Calculated properties

With r2SCAN meta-GGA, we obtain for substitutional Ti on the Al sublattice at the Σ11 (113)[1-10] symmetric tilt boundary in L12 Al$_{3}$Sc (number of solute atoms per unit GB area = 1.81 nm⁻²) (remark: the functionals differ on the solute's moment) a Ti dopant magnetic moment of 1.47 Bohr magnetons.